Simulation summary

Within GGA-PBEsol, Ni6InSb in P-6m2, #187 is found to have an elastic stiffness c33 of 328.1 GPa, an elastic stiffness c44 of 57.06 GPa, a VRH Poisson's ratio of 0.329, a polycrystalline P-wave velocity of 5.371 km s⁻¹, a shear sound speed (polycrystalline) of 2.714 km s⁻¹ and a ΘD (elastic) of 391.3 K. WMoPtAl9 in P312, #149 was studied in GGA-PBEsol, where its elastic stiffness c33 equals 286.0 GPa, its elastic stiffness c44 equals 95.90 GPa, its VRH Poisson's ratio equals 0.308, its polycrystalline P-wave velocity equals 5.870 km s⁻¹, its shear sound speed (polycrystalline) equals 3.094 km s⁻¹ and its ΘD (elastic) equals 417.2 K. RbNaTeBr6 in P312 was studied in PBEsol+D4, where its elastic stiffness c33 equals 9.47 GPa, its elastic stiffness c44 equals 5.99 GPa, its VRH Poisson's ratio equals 0.373, its polycrystalline P-wave velocity equals 1.972 km s⁻¹, its shear sound speed (polycrystalline) equals 0.888 km s⁻¹ and its ΘD (elastic) equals 90.10 K. Nb4GaSiN2 in P-6m2, #187 was studied in GGA-PBEsol, where its elastic stiffness c33 equals 299.2 GPa, its elastic stiffness c44 equals 157.8 GPa, its VRH Poisson's ratio equals 0.303, its polycrystalline P-wave velocity equals 6.621 km s⁻¹, its shear sound speed (polycrystalline) equals 3.517 km s⁻¹ and its ΘD (elastic) equals 489.2 K. Within rVV10, WHf2S5Te in P3m1 is found to have an elastic stiffness c33 of 51.88 GPa, an elastic stiffness c44 of 10.39 GPa and a VRH Poisson's ratio of 0.318. NaCa2AsO in P4/mmm, #123 was studied in LDA, where its elastic stiffness c33 equals 150.9 GPa, its elastic stiffness c44 equals 45.89 GPa, its VRH Poisson's ratio equals 0.190, its polycrystalline P-wave velocity equals 6.388 km s⁻¹, its shear sound speed (polycrystalline) equals 3.953 km s⁻¹ and its ΘD (elastic) equals 491.4 K. Within GGA-PBEsol, ordered Sr0.75Ca0.25Cl2 in I4/mmm, #139 is found to have an elastic stiffness c33 of 77.70 GPa, an elastic stiffness c44 of 8.87 GPa, a VRH Poisson's ratio of 0.338, a polycrystalline P-wave velocity of 4.382 km s⁻¹, a shear sound speed (polycrystalline) of 2.169 km s⁻¹ and a ΘD (elastic) of 242.7 K. Within GGA-PBEsol, BaAuSi2Ge in I4mm, #107 is found to have an elastic stiffness c33 of 127.2 GPa, an elastic stiffness c44 of 56.61 GPa, a direction-averaged ωp of 4.925 eV, an intraband plasma frequency ωp (E ∥ ab) of 5.809 eV, a free-carrier plasma energy in the c direction of 2.297 eV and a bulk resistivity × MFP, directional mean of 18.99 10⁻¹⁶ Ω m².